crystal & symmetry & method & result \\
\hline
CrMnIr2 & P4/mmm & r2SCAN & magnitude of the spin contribution to the chromium magnetic moment in the presence of SOC 2.71 Bohr magnetons; magnitude of the spin contribution to the manganese magnetic moment in the presence of SOC 3.31 Bohr magnetons; net spin moment μ$_S$ from a spin-orbit calculation 0.45 μB per formula unit \\
K$_4$Pu$_3$ZrS$_8$ & R$\bar{3}$m & r²SCAN+rVV10 & magnitude of the spin contribution to the plutonium magnetic moment in the presence of SOC 4.63 Bohr magnetons; magnitude of the spin contribution to the zirconium magnetic moment in the presence of SOC 0.25 Bohr magnetons; net spin moment μ$_S$ from a spin-orbit calculation 15.53 μB per formula unit \\
NaNpO$_2$(OH)$_2$ & P2$_1$2$_1$2$_1$ & r2SCAN & magnitude of the spin contribution to the neptunium magnetic moment in the presence of SOC 1.50 Bohr magnetons; net spin moment μ$_S$ from a spin-orbit calculation 1.87 μB per formula unit \\
YHf$_2$Co$_9$ & R$\bar{3}$m & r2SCAN & magnitude of the spin contribution to the yttrium magnetic moment in the presence of SOC 0.21 Bohr magnetons; magnitude of the spin contribution to the hafnium magnetic moment in the presence of SOC 0.35 Bohr magnetons; net spin moment μ$_S$ from a spin-orbit calculation 11.55 μB per formula unit \\